Computed values

Calculations on Mn substituting for Cu in chalcostibite CuSbS2 [Pnma] (1 in 8) with r2SCAN+rVV10 (remark: doubtful: the moment doesn't fit the electron count, so bands are partly filled on this k-mesh) yield a net spin moment of the cell of 4.986 μB and a largest spin moment on one atom of 4.083 μB.

Calculations on Cu at the Zn position (Cu_Zn) (site 1 of 2) in ZnMgO2 [P3m1] (substitution level 1/8) with RPBE yield a net spin moment of the cell of 1 μB and a largest spin moment on one atom of 0.564 μB.

With DFT-PBE, we obtain for a neutral Cu interstitial defect (Cu_i) in W2S3Te [P3m1] (24 atoms per supercell) (remark: doubtful) a net spin moment of the cell of 0.000 μB and a largest spin moment on one atom of 0.000 μB.

Calculations on a neutral missing Si atom (v_Si) in β-trisilicon tetranitride (28 atoms per supercell) with WC (remark: doubtful: the moment doesn't fit the electron count, so bands are partly filled on this k-mesh) yield a net spin moment of the cell of 3.873 μB and a largest spin moment on one atom of 0.800 μB.

With DFT-PBE, we obtain for Ca at the Y position (Ca_Y) (site 2 of 2) in ScY2LaO6 [R3] (substitution level 1/6) a net spin moment of the cell of 1 μB and a largest spin moment on one atom of 0.170 μB.

Calculations on a neutral Ge vacancy (site 1 of 3) in Ge3Si5 [P3m1] (32-atom cell) with vdW-DF-C09 yield a net spin moment of the cell of 0.022 μB and a largest spin moment on one atom of 0.013 μB.

Calculations on Ga substituting for Sn in SnO2 [P3121] (16.7% Ga) with revTPSS yield a net spin moment of the cell of 1 μB and a largest spin moment on one atom of 0.406 μB.

With PBE+D3(BJ), we obtain for a neutral missing Ge atom (v_Ge) in germanium(IV) oxide [I41/amd] (30 atoms per supercell) a net spin moment of the cell of 3.999 μB and a largest spin moment on one atom of 0.546 μB.

Calculations on a neutral missing Si atom (v_Si) (site 2 of 4) in SnSi4C5 [R3m] (30 atoms per supercell) with DFT-PBEsol (remark: doubtful: the moment doesn't fit the electron count, so bands are partly filled on this k-mesh) yield a net spin moment of the cell of 1.125 μB and a largest spin moment on one atom of 0.268 μB.

Calculations on C substituting for N (next to 2 Sc and 4 Y) in YScN2 [C2/m] (25% C) with rSCAN (remark: doubtful) yield a net spin moment of the cell of 0.436 μB and a largest spin moment on one atom of 0.158 μB.

With DFT (LDA), we obtain for N at the O position (N_O) (site 4 of 4) in CuMgO2 [P21/m] (doped with 12.5% nitrogen) (remark: doubtful: a missing or small moment may come from starting with too little spin, or none) a net spin moment of the cell of 0.000 μB and a largest spin moment on one atom of 0.000 μB.

Calculations on As at the Se position (As_Se) (2-fold site) in LiPSe2 [Cc] ((100) biaxial strain ε∥ = +2.4% (ordered-cell indexing), 1 of 16 sublattice sites) with DFT-PBE yield a net spin moment of the cell of 0.999 μB and a largest spin moment on one atom of 0.184 μB.

With DFT-PBEsol, we obtain for a neutral missing Cr atom (v_Cr) in a sheet of chromium silicon tritelluride (30 atoms per supercell) (remark: doubtful: the moment doesn't fit the electron count, so bands are partly filled on this k-mesh) a net spin moment of the cell of 13 μB and a largest spin moment on one atom of 2.783 μB.

Calculations on Ga at the Sn position (Ga_Sn) in SnLiKN2 [P-4m2] (substitution level 1/6) with vdW-DF-cx yield a net spin moment of the cell of 1 μB and a largest spin moment on one atom of 0.151 μB.

Calculations on S at the I position (S_I) (next to 2 Cd) in MgCdBr2I2 [Pmm2] (substitution level 1/8) with DFT (LDA) (remark: doubtful: the moment doesn't fit the electron count, so bands are partly filled on this k-mesh) yield a net spin moment of the cell of 0.539 μB and a largest spin moment on one atom of 0.502 μB.

Calculations on a neutral Al vacancy (site 2 of 2) in In3Al2P5 [Cm] (30-atom cell) with DFT-PBE (remark: doubtful: the moment doesn't fit the electron count, so bands are partly filled on this k-mesh) yield a net spin moment of the cell of 1.296 μB and a largest spin moment on one atom of 0.185 μB.

Calculations on Ta substituting for Zr (site 1 of 2) in a sheet of Zr2N2ClBr (1 in 8) with DFT-PBE (remark: doubtful: the moment doesn't fit the electron count, so bands are partly filled on this k-mesh) yield a net spin moment of the cell of 0.556 μB and a largest spin moment on one atom of 0.069 μB.

With DFT-PBE, we obtain for a neutral missing Al atom (v_Al) (site 2 of 3) in Al3ScO6 [R3] (40 atoms per supercell) a net spin moment of the cell of 3 μB and a largest spin moment on one atom of 0.238 μB.

With DFT (LDA), we obtain for a neutral missing O atom (v_O) (next to 1 Mn and 2 Si) in MnSiO4 [Cmmm] (36 atoms per supercell) (remark: doubtful: the moment doesn't fit the electron count, so bands are partly filled on this k-mesh) a net spin moment of the cell of 0.773 μB and a largest spin moment on one atom of 3.224 μB.

Calculations on N substituting for O (site 3 of 4) in YLuSi2O7 [C2] (14.3% N) with revPBE yield a net spin moment of the cell of 1 μB and a largest spin moment on one atom of 0.659 μB.

With DFT-PBEsol, we obtain for Ti at the In position (Ti_In) in InNaSe2 [R-3m] (doped with 14.3% titanium) (remark: doubtful) a net spin moment of the cell of 0.997 μB.

With DFT-PBEsol, we obtain for P at the Se position (P_Se) in dipotassium selenide [I4/mmm] (+1.5% (001) epitaxial strain, dopant fraction 1/8) a net spin moment of the cell of 1 μB and a largest spin moment on one atom of 0.313 μB.

Calculations on a neutral missing Zn atom (v_Zn) (site 1 of 2) in Zn2MgTe3 [P-4m2] (24 atoms per supercell) with DFT-PBEsol (remark: doubtful) yield a net spin moment of the cell of 0.151 μB and a largest spin moment on one atom of 0.037 μB.

Calculations on Zn at the In position (Zn_In) (site 1 of 2) in Rh2O3(III)-type diindium trioxide (substitution level 1/16) with DFT (r2SCAN) yield a net spin moment of the cell of 1 μB and a largest spin moment on one atom of 0.183 μB.

With LAK, we obtain for Fe at the Zn position (Fe_Zn) (site 2 of 2) in Zn2CdMg2O5 [R3m] (doped with 25% iron) (remark: doubtful: the moment doesn't fit the electron count, so bands are partly filled on this k-mesh) a net spin moment of the cell of 4.325 μB and a largest spin moment on one atom of 3.819 μB.

Calculations on Br at the O position (Br_O) in CdI2-type platinic oxide (substitution level 1/18) with TPSS (remark: doubtful: the moment doesn't fit the electron count, so bands are partly filled on this k-mesh) yield a net spin moment of the cell of 0.852 μB and a largest spin moment on one atom of 0.133 μB.

Calculations on C at the N position (C_N) (next to 1 Ge) in magnesium germanium nitride [R3m] (substitution level 1/32) with PBE+D3(BJ) (remark: doubtful: the moment doesn't fit the electron count, so bands are partly filled on this k-mesh) yield a net spin moment of the cell of 1.249 μB and a largest spin moment on one atom of 0.399 μB.

With DFT-PBE, we obtain for a neutral missing Y atom (v_Y) (site 1 of 2) in NbTaY2O8 [C2] (24 atoms per supercell) (remark: doubtful: the cell isn't fully relaxed) a net spin moment of the cell of 2.998 μB and a largest spin moment on one atom of 0.454 μB.

With DFT (LDA), we obtain for a neutral missing Mg atom (v_Mg) in Zn2MgSe3 [P3m1] (24 atoms per supercell) (remark: doubtful: the moment doesn't fit the electron count, so bands are partly filled on this k-mesh) a net spin moment of the cell of 0.778 μB and a largest spin moment on one atom of 0.160 μB.

With WC, we obtain for Ga at the Si position (Ga_Si) (site 1 of 3) in silicon(IV) oxide [C2] (substitution level 1/8) a net spin moment of the cell of 1 μB and a largest spin moment on one atom of 0.279 μB.

Calculations on Sb at the Zr position (Sb_Zr) in Zr2TiHfO8 [C222] (substitution level 1/6) with DFT (LDA) yield a net spin moment of the cell of 0.907 μB and a largest spin moment on one atom of 0.163 μB.

Calculations on a neutral missing Ga atom (v_Ga) in GaZnScO4 [R3m] (28 atoms per supercell) with DFT (LDA) yield a net spin moment of the cell of 2.999 μB and a largest spin moment on one atom of 0.256 μB.